Computed values

## ZrNiSi2 (space group P4/mmm)
MACE-MPA-0 (machine-learned potential) results
G_Hill: 60.02 GPa
isotropic Young's modulus in the Voigt–Reuss–Hill (VRH) scheme: 160.3 GPa
elastic modulus C11: 200.3 GPa
elastic modulus C12: 143.3 GPa
elastic modulus C13: 129.8 GPa
elastic modulus C33: 261.5 GPa

## TiVHg (space group I4mm)
PBEsol results
remark: doubtful: the cells may be in different spin or electronic states, so their differences needn't come from the stated change
density of states N(E) averaged over approximately EF ± 0.2 eV: 1.117 states/eV per atom
average electron speed at the Fermi level: 2.464 10⁵ m/s